DFT results

Mg₂TiSiO₆ (R3̄), R3̄ ordered phase, 100% dissimilar pairs / DFT-PBEsol / volume per atom: 9.5 Å^3/atom
Pb2ZrSnO6 (Fm-3m) / DFT-r2SCAN / density ρ: 8.579 g/cc / mean nearest-neighbour (NN) spacing: 2.218 Å / lattice constant a: 8.231 Å / mean bond length between the Sn site and its 6 nearest neighbours: 2.041 Å